Rb2GeBr2I2 (I4/mmm), (100) face, 13.6 Å thick
functional: DFT-HSE06
surface energy γ: 0.14 J m⁻²

Ag2CdGeS4 (Pmn21), W substituting for Ag, 1 in 8
functional: DFT-PBEsol
M_tot per cell: 0.926 μ_B
maximum spin magnetic moment on a single atom: 0.355 μ_B

zinc-blende GaN (F-43m), Cd_Ga defect, substituted fraction x = 1/16
functional: DFT (LDA)
remark: doubtful: it includes the strain energy of another functional's geometry
substitution energy E_sub: 3.74 eV

CaMg2Cu4 (I4/mmm), V_Ca^0 defect, 28 atoms/cell
functional: AM05
density of states N(E) averaged over approximately EF ± 0.4 eV: 0.362 states/eV per atom